Computed values

According to MS-B86bl, a (110)-oriented surface of V<sub>4</sub>MnAl in P4/mmm (8.4 Å thick film) has a computed bandgap energy of 0.00 eV.